Computed values

optB88-vdW predicts that SiMe3F adsorbed on bare C54-TiSi2(001) (intact molecule, surface coverage 0.64 nm^-2) (remark: the thin slab distorts; the surface is metastable, as it has a lower form; at best metastable, as a reacted form is lower in r2SCAN+rVV10) has a shortest bond from adsorbate F to surface Ti of 2.16 Å. r2SCAN+rVV10 gives SF$_{6}$ adsorbed on the clean anatase TiO$_{2}$(101) surface (intact molecule, surface coverage 0.86 nm^-2) a shortest bond from adsorbate F to surface Ti of 2.52 Å and a largest change in S-F bond length on adsorption of 0.037 Å. rev-vdW-DF2 predicts that HF adsorbed on a bare TiN(100) slab (coverage 0.86 per nm², reacted: split into F (on Ti) and H (on Ti), 1 F-H bond opened) has a shortest bond from adsorbate F to surface Ti of 1.82 Å.